DFT results

Task: estimate the PET-OMat-S (machine-learned potential) result for cubic CuAl3 in Pm-3m.
Answer: elastic Debye temperature 353.5 K

Q: What does DFT-HSE06 give for Al_Sn in ilmenite-type magnesium metastannate (25% Al substitution)?
A: The calculated widest gap near the Fermi level is 4.275 eV, the calculated gap between filled and empty levels is 0.000 eV, the net spin moment of the cell is 1 μB and the largest spin moment on one atom is 0.209 μB.
In the lab, MgSnO3 (phase not stated) shows an optical gap of 3.38 eV (film, direct allowed, spray-deposited from 1:1 Mg:Sn solution, annealed at 500 C, Tauc plot).